Simulation summary

hexagonal As2 S3 Y4 (space group P-6m2, no. 187), Hf dopant on an Y site (10-fold site), 1 in 12 by PET-OMAD-S (machine-learned potential) => substitution energy 1.29 eV
trigonal C1 Hf1 Mo1 N1 (space group P3, no. 143) by PBE => density of states within about 0.4 eV of the Fermi level 0.306 states/eV per atom
CdFe2O4 (space group I41/amd) by LDA => largest spin moment on one atom 3.570 μB
(111)-oriented L12 CoPd3 surface, 6.7 Å film by PET-OMat-S (machine-learned potential) => surface energy 1.41 J/m²
monoclinic Al3 Ga2 In1 N6 (space group Cm, no. 8) by PBEsol => calculated widest gap near the Fermi level 2.061 eV, calculated gap between filled and empty levels 2.061 eV
(11-20)-oriented O3-type NaCoO2 surface, 5.8 Å film by PBE => ionization energy 3.18 eV
Cu (space group Fm-3m), (111) surface, 4.1 Å film by EAM (force field) => surface energy 1.18 J/m²; vs measured: Cu (Fm-3m): mean surface energy 1.7 J/m² (approximate, solid-vapour)
(10-10)-oriented NiAs-type VP surface (space group P6_3/mmc, no. 194), 13.4 Å film by r2SCAN => surface energy 1.75 J/m²
(11-20)-oriented trigonal ordered Mg0.5Cd0.5S0.5Te0.5 surface (space group P3m1, no. 156), 6.5 Å film by PBEsol+D3(BJ) => ionization energy 5.86 eV
RuNi (space group P4/mmm), (110) surface, 16.5 Å film by SevenNet-l3i5 (machine-learned potential) => surface energy 2.24 J/m²
InAlNSb (space group P3m1), (11-20) surface, 5.8 Å film by PBEsol => mean distance to the nearest neighbour 2.099 Å, distance between the film's outermost nuclei 4.958 Å, shortest distance between two atoms 1.799 Å
tetragonal Bi2 O1 S2 (space group P4/nmm, no. 129), ultrathin sheet, 2 layers by PBE+D3(BJ) => cleavage energy 0.71 J/m²